DFT results

r2SCAN run on underdense amorphous InGaZnO4 of density 5.53 g/cm³, O atom (bonded to 1 Ga and 3 Zn; 3.73 Å from the defect) at an O vacancy (charge 0; the missing O was bonded to 2 In and 1 Ga; nearest metals Ga at 1.2 Å, In at 1.8 Å, In at 2.6 Å, Ga at 3.3 Å and Zn at 3.6 Å) (remark: such values missed their lab check; a learned potential made the glass) finished: electric quadrupole coupling constant C_Q of the O-17 nucleus = 2.54 MHz, electric-field-gradient (EFG) asymmetry η = 0.26